Calculations on monoclinic PtGe$_{13}$Si$_{17}$P (Pm, #6) with r2SCAN yield a number of electrons in occupied 3p states per Si atom of 2.7, a normalized first moment of the occupied Si 3p projected density of states about E$_F$ of -4.08 eV, a number of electrons in occupied 3p states per P atom of 3.6 and a normalized first moment of the occupied P 3p projected density of states about E$_F$ of -4.39 eV.